{"compound": "Co3PdNi", "space_group": "Cmcm", "system": "(010) surface, 11.2 Å film", "method": "LDA (VWN)", "density of electronic states g(E) within roughly 0.2 eV on either side of the Fermi level [states/eV per atom]": 0.915, "spin polarisation of the electronic states near the Fermi level [%]": -63.14, "largest on-site spin moment [μ_B]": 1.779}
{"compound": "tetragonal MoCu₄(110)", "space_group": "#139", "system": "slab thickness = 5.4 Å", "method": "DFT-r2SCAN", "density of electronic states g(E) within roughly 0.2 eV on either side of the Fermi level [states/eV per atom]": 0.696}
{"compound": "tetragonal Zn₄Ag₃", "space_group": "#139", "method": "DFT-r2SCAN", "reflectivity R(λ = 589 nm) [%]": 56.77, "refractive index n (λ = 589 nm)": 1.837, "k at 589 nm": 2.992, "refractive index n (λ = 193 nm)": 0.780, "k at 193 nm": 1.387}
{"compound": "Ba2GeBi5", "space_group": "I4mm", "system": "neutral Ge-on-Bi antisite (5-fold site), 32-atom cell, from the pure elements", "method": "DFT-PBEsol", "E_form [eV]": 0.49}